First-principles data

[DFT-HSE06] CoLaAs₂ (C2/m) (remark: doubtful: the cell isn't fully relaxed): average DOS within approximately ±0.4 eV of the Fermi level = 0.203 states/eV per atom, DOS spin polarization near E_F = -30.99 %, largest local magnetic moment (spin contribution) = 2.202 Bohr magnetons